DFT results

In0.5Al0.3125Ga0.1875As/In0.9375Ga0.0625As0.3125P0.6875, (001) orientation, at the in-plane lattice constant of InP; HSE06 with spin–orbit coupling; band offset CBM(In0.9375Ga0.0625As0.3125P0.6875) − CBM(In0.5Al0.3125Ga0.1875As) -0.158 eV; band offset VBM(In0.5Al0.3125Ga0.1875As) − VBM(In0.9375Ga0.0625As0.3125P0.6875) 0.0816 eV; calculated band gap of In0.5Al0.3125Ga0.1875As 1.11 eV; calculated band gap of In0.9375Ga0.0625As0.3125P0.6875 1.04 eV
In0.5625Al0.4375As0.9375P0.0625/ZnS1−xTex (x = 0.625), (110) orientation, at the in-plane lattice constant of InP; HSE06 with spin–orbit coupling (remark: this method failed a lab check: barrier for electrons); band offset CBM(ZnS0.375Te0.625) − CBM(In0.5625Al0.4375As0.9375P0.0625) 0.329 eV
Sr0.5Pb0.5TiO3/SrTiO3 on SrTiO3(001); a dielectric-dependent hybrid with spin–orbit coupling (remark: this method failed a lab check: barrier for electrons); band offset CBM(SrTiO3) − CBM(Sr0.5Pb0.5TiO3) 0.0679 eV
Ge/Si, (110) orientation, at the in-plane lattice constant of Si0.5625Ge0.4375; HSE06 with spin–orbit coupling; band offset CBM(Si) − CBM(Ge) -0.379 eV; band offset VBM(Ge) − VBM(Si) 0.854 eV; calculated band gap of Ge 0.520 eV; calculated band gap of Si 0.995 eV [expt.: the interface of Ge with Si: valence band offset = 0.78 eV (in size, unstrained, derived from SiGe alloy core levels assumed as reference, spatially resolved EELS); the interface of Si with Ge: conduction band offset = 0.05 eV (in size, (001) face, Ge deposited by CVD on (001) Si, probably not pseudomorphic, reverse-bias capacitance)]
MgS0.125Se0.0625Te0.8125/CdxMg1−xTe (x = 0.75), (001) orientation, at the in-plane lattice constant of CdTe; HSE06 with spin–orbit coupling; band offset CBM(Cd0.75Mg0.25Te) − CBM(MgS0.125Se0.0625Te0.8125) -0.600 eV; band offset VBM(MgS0.125Se0.0625Te0.8125) − VBM(Cd0.75Mg0.25Te) -0.453 eV; calculated band gap of MgS0.125Se0.0625Te0.8125 2.70 eV; calculated band gap of Cd0.75Mg0.25Te 1.64 eV
GaAs1−xPx (x = 0.25)/Al0.375Ga0.625As0.75P0.25, (110) orientation, at the in-plane lattice constant of In0.125Ga0.875P; HSE06 with spin–orbit coupling; band offset CBM(Al0.375Ga0.625As0.75P0.25) − CBM(GaAs0.75P0.25) -0.191 eV; band offset VBM(GaAs0.75P0.25) − VBM(Al0.375Ga0.625As0.75P0.25) 0.214 eV; calculated band gap of GaAs0.75P0.25 1.62 eV; calculated band gap of Al0.375Ga0.625As0.75P0.25 1.64 eV
Ge/InxGa1−xP (x = 0.375), (110) orientation, at the in-plane lattice constant of GaAs; HSE06 with spin–orbit coupling (remark: this method failed a lab check: barrier for electrons); band offset CBM(In0.375Ga0.625P) − CBM(Ge) 0.249 eV
Si1−xGex (x = 0.59375)/Si1−xGex (x = 0.25), (001) orientation, at the in-plane lattice constant of Si; HSE06 with spin–orbit coupling; band offset CBM(Si0.75Ge0.25) − CBM(Si0.40625Ge0.59375) -0.134 eV; band offset VBM(Si0.40625Ge0.59375) − VBM(Si0.75Ge0.25) 0.356 eV; calculated band gap of Si0.40625Ge0.59375 0.713 eV; calculated band gap of Si0.75Ge0.25 0.935 eV